| Crystal | Space group | Case | Theory | Result |
|---|---|---|---|---|
| hexagonal LiZnGe | P63/mmc, #194 | - | PBEsol | second-order elastic constant C33 85.09 GPa; second-order elastic constant C44 12.39 GPa; Poisson's ratio νH in the Hill approximation 0.282; longitudinal wave velocity of the polycrystalline aggregate 4.379 km s⁻¹; transverse sound velocity vt of the polycrystalline aggregate 2.413 km s⁻¹; Debye temperature from elastic wave velocities 319.6 K |
| rhombohedral NiF3 (nickel trifluoride) | R-3, #148 | - | HSE12 | largest local magnetic moment (spin contribution) 1.584 μ_B |
| tetragonal Ta2Ti2WRu3 | P4mm, #99 | - | SevenNet-0 (machine-learned potential) | volume 15.8 A^3/atom |
| cubic TiVFeCo | F-43m, #216 | under biaxial strain of +1.6% in the (001) plane, other dimensions fixed | PBEsol | theoretical energy gap 0.00 eV |